Calculated properties

compound & space group & system & theory & remark & ΔE_f [eV] \\
\hline
KBiSSe & No. 160 & neutral selenium on the sulfur site (SeS), 28-atom host supercell, chemical potentials taken from the elemental phases & HSE & - & 0.01 \\
Fe14AlSi & P4/mmm & neutral Fe vacancy (site 4 of 5), 32-atom cell, from the pure elements & GGA-PBEsol & - & 2.36 \\
Pb7Se4Te3 & Immm & neutral H interstitial, 28-atom cell, from the pure elements & PET-MAD-S 1.6 (machine-learned potential) & - & 1.33 \\
La2CoCuC & No. 123 & neutral vacant cobalt site (VCo), 30-atom host supercell, chemical potentials taken from the elemental phases & HSE & doubtful: it includes the strain energy of another functional's geometry & 2.65 \\
Hf6NiTe2 & P31m & neutral Hf vacancy (11-fold site), 27-atom cell, from the pure elements & GGA-PBEsol & - & 1.54 \\
Cu9ZnGa2 & P4/mmm & neutral Zn-on-Ga antisite, 48-atom cell, from the pure elements & GGA-PBEsol & - & 0.12 \\
ZrVO4 & C2/m & neutral Ar interstitial, 36-atom cell, from the pure elements & HSE & - & 1.46 \\
Mg3Ni2In2 & No. 166 & neutral nickel on the magnesium site (NiMg) (14-fold site), 28-atom host supercell, chemical potentials taken from the elemental phases & r²SCAN & - & 0.36 \\
W3RhB3 & No. 63 & neutral native boron interstitial (B(i)), 42-atom host supercell, chemical potentials taken from the elemental phases & vdW-DF2 & doubtful: it includes the strain energy of another functional's geometry & 4.21 \\
TiMoSi & No. 62 & neutral molybdenum on the silicon site (MoSi), 24-atom host supercell, chemical potentials taken from the elemental phases & r²SCAN & - & 4.02 \\
La2Rh3GaSi4 & No. 115 & neutral vacant rhodium site (VRh) (5-fold site), 30-atom host supercell, chemical potentials taken from the elemental phases & TM & doubtful: it includes the strain energy of another functional's geometry & 2.34 \\
Pd2Ag5 & No. 2 & neutral vacant silver site (VAg) (next to 6 Ag and 6 Pd), 28-atom supercell, Ag-rich conditions & r2SCAN+SOC & doubtful: it includes the strain energy of another functional's geometry & 1.28 \\
Hf3Zr7Ga3Sb3 & No. 189 & neutral zirconium on the hafnium site (ZrHf), 32-atom host supercell, chemical potentials taken from the elemental phases & r²SCAN & - & -0.34 \\
HfCu4Zn & No. 216 & neutral hafnium on the copper site (HfCu), 24-atom host supercell, chemical potentials taken from the elemental phases & GGA-PBEsol & - & 2.30 \\
ordered Ta0.5Nb0.5C & No. 187 & neutral native niobium interstitial (Nb(i)), 32-atom host supercell, chemical potentials taken from the elemental phases & HSE & doubtful: it includes the strain energy of another functional's geometry & 4.21 \\
AuSb2F12 & No. 2 & neutral copper interstitial (Cu(i)), 30-atom host supercell, chemical potentials taken from the elemental phases & LDA & doubtful: it includes the strain energy of another functional's geometry & -0.76 \\
Cd2HgZn3Te6 & No. 6 & neutral vacant tellurium site (VTe) (site 6 of 6), 24-atom host supercell, chemical potentials taken from the elemental phases & MACE-MPA-0 (machine-learned potential) & - & 1.57 \\
ordered PbS0.2Se0.6Te0.2 & No. 8 & neutral vacant selenium site (VSe) (site 2 of 3), 30-atom host supercell, chemical potentials taken from the elemental phases & PET-OMat-S (machine-learned potential) & - & 2.14 \\
HfRh2Cu & No. 123 & neutral hafnium on the copper site (HfCu), 32-atom host supercell, chemical potentials taken from the elemental phases & MACE-MPA-0 (machine-learned potential) & - & -0.86 \\
SbP & No. 2 & neutral native phosphorus interstitial (P(i)), 36-atom supercell, Sb-rich conditions & r2SCAN+D3(BJ) & doubtful: it includes the strain energy of another functional's geometry & 0.65 \\
YCu6O8 & No. 225 & neutral vacant yttrium site (VY), 60-atom host supercell, chemical potentials taken from the elemental phases & r2SCAN+D3(BJ)-ATM & doubtful: it includes the strain energy of another functional's geometry & 12.50 \\
HfMnInS3 & No. 63 & neutral vacant indium site (VIn), 36-atom host supercell, chemical potentials taken from the elemental phases & HSE & not the ground state; doubtful: it includes the strain energy of another functional's geometry & -0.63 \\
SrCeN2 & R-3m & neutral H interstitial, 28-atom cell, from the pure elements & r²SCAN & - & 0.42 \\
Sc3CAs & No. 63 & neutral native arsenic interstitial (As(i)), 30-atom host supercell, chemical potentials taken from the elemental phases & rMS-RPBEl & doubtful: it includes the strain energy of another functional's geometry & 1.82 \\
NbV4In & No. 216 & neutral vanadium on the niobium site, 24-atom host supercell, chemical potentials taken from the elemental phases & PET-MAD-S 1.6 (machine-learned potential) & - & 0.31 \\
NbW2MoS8 & No. 25 & neutral vacant sulfur site (VS) (site 3 of 4), 24-atom host supercell, chemical potentials taken from the elemental phases & optB88-vdW & doubtful: it includes the strain energy of another functional's geometry & 2.91 \\
PdTe4 & No. 2 & neutral hydrogen interstitial (H(i)), 30-atom supercell, Pd-rich conditions & rVV10 & - & 0.55 \\
BaCo2Ga9 & No. 191 & neutral vacant gallium site (VGa) (2-fold site), 24-atom host supercell, chemical potentials taken from the elemental phases & MACE-MPA-0 (machine-learned potential) & - & 1.37 \\
TiSnPt2Se8 & No. 12 & neutral vacant selenium site (VSe) (site 4 of 4), 24-atom host supercell, chemical potentials taken from the elemental phases & rev-vdW-DF2 & doubtful: it includes the strain energy of another functional's geometry & 1.10 \\
ordered HfSe1.5Te0.5 & No. 12 & neutral oxygen interstitial (O(i)), 24-atom host supercell, chemical potentials taken from the elemental phases & rVV10 & - & -1.88 \\
Ca4Te3Se & Pm-3m & neutral Te vacancy, 32-atom cell, from the pure elements & vdW-DF3-opt2 & doubtful: it includes the strain energy of another functional's geometry & 4.16 \\
ordered In0.5Ga0.375Al0.125Sb & No. 8 & neutral oxygen interstitial (O(i)), 32-atom host supercell, chemical potentials taken from the elemental phases & LDA & doubtful: it includes the strain energy of another functional's geometry & -2.47 \\